hexagonal YCuSn in P6_3mc, (10-12) surface by DFT (r2SCAN) -> specific surface energy 1.21 J/m^2
Rh3Bi2Se2 in C2/m by DFT (r2SCAN) -> density 9.89 g/cm^3, ΔE vs. competing phases 41 meV/atom, cohesive energy 4.07 eV per atom, N(EF) 0.41 per eV per atom
cubic SrGeO3 in Pm-3m, (211) surface by DFT (r2SCAN) -> semilocal ionization energy 6.64 eV, EA (semi-local DFT) 5.69 eV
monoclinic Ba19In9N9 in C2/m by r²SCAN+rVV10 -> net magnetization 0.00 μB per atom
orthorhombic TaNiSi in Pnma by r²SCAN+rVV10 -> E_form -0.73 eV per atom
Ca2AlO3Br in P4/nmm by r²SCAN+U ΔSCF, scaled to measurement -> predicted lowest Ce³⁺ 4f → 5d excitation energy 3.42 eV
tetragonal Ag2ZnSiTe4 in I-4 by DFT (r2SCAN) -> fully quasi-harmonic mean linear thermal expansivity at T = 300 K computed with r2SCAN 9.8 10⁻⁶/K, r²SCAN fraction of the positive part of CTE(300 K) compensated by modes with γi < 0 18 %, min. directional CLTE (r2SCAN, 300 K) -1.6 10⁻⁶/K, largest principal thermal expansion coefficient at 300 K calculated with r2SCAN 14.6 10⁻⁶/K
orthorhombic LiSr2Ge3 in Pnnm by DFT (r2SCAN) -> volume 25.3 Å3/atom
rhombohedral Y2Ni15Cu2 in R-3m by DFT (r2SCAN) -> root-mean-square band velocity at EF 2.01 10⁵ m/s, plasma frequency along the a axis 3.13 eV, ħω_p,b 3.13 eV, plasma frequency along the c axis 3.08 eV
monoclinic Pd5B2 in C2/c, (201) surface by DFT (r2SCAN) -> work function Φ 4.79 eV
monoclinic Fe3CoGa in Cm, (100) surface by RPBE -> DFT (RPBE) adsorption energy for H* -0.46 eV, energy of adsorption of CH3 (GGA-RPBE) 0.85 eV, relative adsorption energy Ead(H) − Ead(CH3) at the RPBE level -1.31 eV
tetragonal ScSi2 in I4_1/amd by DFT (r2SCAN) -> density 3.32 g/cm^3, ΔE vs. competing phases 76 meV/atom, cohesive energy 4.96 eV per atom, N(EF) 0.40 per eV per atom
Sr2BN2F in Pnma by the study of doping limits (r²SCAN, against HSE06's band edges) -> n-type pinning energy below the CBM -0.38 eV
orthorhombic Ca2BiVO6 in Cmc2_1 by r²SCAN+rVV10 -> net magnetization 0.00 μB per atom
Mg4Nb6O19 in I23 by r²SCAN+rVV10 -> volume 11.7 Å3/atom
orthorhombic Cr2SiO4 in Fddd by DFT (r2SCAN) -> E_form -2.35 eV per atom